Simulation summary

compound, symmetry, system, theory, remark, result
interstitial C atom beneath the Pd(100) surface, -, "1.6 C atoms/nm², most stable site 2.15 to 4.3 Å deep", r2SCAN+rVV10 on rescaled rev-vdW-DF2 geometries, the same calculation in rev-vdW-DF2 missed its lab check on pure metals, "absorption energy (C referenced to gas-phase CH4 − 2 H2, negative = exothermic) 1.60 eV; E_rel with respect to C_ads 0.76 eV"
gas-phase ion-pair formation e⁻ + TiCl3(acac) → TiCl2(acac)⁺ + Cl⁻ + e⁻, -, acac: acetylacetonato, r2SCAN-D4//ωB97X-D3(BJ), not checked against measurements, thermochemical threshold E_th(0 K) 6.38 eV
monoclinic (P21/c) ZrO2 with Gd on 12.5% and Ge on 6.25% of cation sites and compensating vacancies on 3.12% of O sites, -, "stress-free, one quasi-random Zr26Gd4Ge2O62 cell", r2SCAN+rVV10, -, average QTAIM atomic charge of Gd 2.20 e; average QTAIM atomic charge of Zr 2.67 e; average QTAIM atomic charge of Ge 2.55 e; average QTAIM atomic charge of O -1.34 e
gaseous ReO2F3, -, name: trifluorodioxorhenium, B2GP-PLYP-D3(BJ)//ωB97X-D3(BJ), not checked against measurements; spin-contaminated, vertical ionisation energy (VIE) 14.00 eV
diamond cubic Si, Fd-3m, "S on Si's site, net spin 0 μB at charge +2 and 1 μB at charge +1", r2SCAN + one-dimensional multiphonon theory with HSE06 coupling, "other routes probably dominate; such values missed their lab check badly, and real capture can be far faster", hole capture cross section by direct multiphonon emission at 300 K for the defect in charge state +1 2.2e-22 cm²
gas-phase ion-pair formation e⁻ + TiCp2Cl2 → TiCp2Cl⁺ + Cl⁻ + e⁻, -, -, B2GP-PLYP-D3(BJ)//ωB97X-D3(BJ), not checked against measurements, thermochemical threshold E_th(0 K) 6.43 eV
P(OEt)3 adsorbed on α-cristobalite SiO2(101) with 4.9 single silanols per nm², -, "coverage 0.61 per nm², intact", RPBE-D3//r2SCAN+rVV10, the same calculation in r2SCAN+rVV10 missed its lab check, "adsorption energy, negative when adsorption is favourable -0.90 eV"
a-Al2O3 (7.2 OH/nm²), -, "reaction imidazole → N2C3H3* + H* (by N-H scission), 1.11 nm² cell", optB88-vdW//r2SCAN+rVV10, not checked against measurements; one patch of a glass that a learned potential made; the product is barely a minimum; the slab has a lower form, "reaction energy to the adsorbed products, relative to the separated reactants 0.26 eV"
Y_Ru substitutional defect in amorphous Ru50Ta50, -, mean over sites, r2SCAN, this method missed its lab check; a learned potential made the glass; some hops end in hardly any well; only 2 sites gave a value; sites were chosen for an easy hop of the host's atom, "ΔQ relative to Ru self-diffusion (ΔE_m − E_b, vacancy mechanism, E_b > 0 for attraction) -1.63 eV"
interstitial O at the coincidence interface of C54 TiSi2(001) with Si-terminated 3C-SiC(111), -, "most stable site, one solute atom per 0.59 nm², matched at 3:7 surface cells, rotated by 10.7°, SiC strained by 1.6% and 1%, with a the shortest axis and c the longest", r2SCAN, "an idealized interface, with no sites tried inside the SiC", nearest Si neighbour distance from the O solute 1.66 Å; nearest Ti neighbour distance from the O solute 2.09 Å; Bader charge of the O solute -1.71 e; site volume of the O solute from Voronoi tessellation 11.1 Å3
*CH2CH(O)CHCH → *CH2CH(O)CHC + *H over Ir(111), -, -, harmonic transition-state theory on RPBE//rev-vdW-DF2, -, "log10(k_1/s⁻¹), forward step, T = 200 °C 12.1; log10(k_1/s⁻¹), forward step, T = 300 °C 12.2; log10(k_1/s⁻¹), forward step, T = 400 °C 12.4; common logarithm of the rate constant of the back reaction in s⁻¹ per site, at 300 °C and unit coverages 8.2"
aqueous [Mn(C2H3N3)(H2O)5]²⁺ ion, -, "octahedral, sextet, ligand bound by 1 ring N, protonated at ring N; ligand, in any protonation state: 1,2,4-triazole", B3LYP-D4/C-PCM with 12 explicit outer waters, -, "average Mn–N bond distance to the ligand ring 2.246 Å; Mn–water bond distance (avg.) 2.236 Å; hydrogen-bond number N_HB (donor: solute, acceptor: outer waters) 10; number of hydrogen bonds accepted from outer-sphere water molecules 4"
complexation equilibrium [Ce(C2H4NO2)(H2O)7]²⁺ + C2H4NO2⁻ ⇌ [Ce(C2H4NO2)2(H2O)5]⁺ + 2 H2O in water, -, "ligand, in any protonation state: glycinate", ωB97M-V/SMD//B3LYP-D4 with 12 explicit outer waters, this method missed its lab check; the method's mean absolute error on like measurements is 1.8 log units, log₁₀ K_bind (25 °C) 2.3; standard Gibbs free energy change for the reaction at 25 °C -13.1 kJ/mol
antipolar orthorhombic (Pbca) ZrO2 with Ta on 3.12% of the cation sites and N on 1.56% of the anion sites, -, "stress-free, one quasi-random Zr31TaO63N cell", r2SCAN+rVV10, -, effective coordination number around Ta 6.8; average bond length of Ta 2.068 Å; effective coordination number around Zr 6.8; average bond length of Zr 2.150 Å; effective coordination number around N 3.8; average bond length of N 2.114 Å
the gas-phase reaction AlCl3 → AlCl2 + Cl, -, -, a collision-limit estimate on PBE0-D3(BJ), not checked against measurements, log₁₀ of the upper-bound high-pressure-limit rate coefficient in s⁻¹ at 200 °C -34.4; log₁₀ of the upper-bound high-pressure-limit rate coefficient in s⁻¹ at 300 °C -25.4; log₁₀ of the upper-bound high-pressure-limit rate coefficient in s⁻¹ at 400 °C -19.1
acid-hydrolytic rupture of the Si–N linkage of Si(NH2)F2-N(SiH3)2 (a molecular model of silicon nitride) by H3O⁺ in aqueous media, -, "3 further explicit waters, etchant at 1 mol/L, associative path", PBE0-D3(BJ)/SMD//B3LYP-D4, this method missed its lab check; ωB97M-V's Si-N barriers are far below those from measured etch rates, largest free energy barrier at 25 °C measured from the reactants or any preceding minimum 37.4 kJ/mol; lg(k/s⁻¹) per bond from Eyring theory at 25 °C and c(etchant) = 1 mol/L 6.2